Ca₅PtAu₄ (#123) | DFT-r2SCAN | real part of the dielectric function at 633 nm -4.4 | ε2 at 633 nm 8.5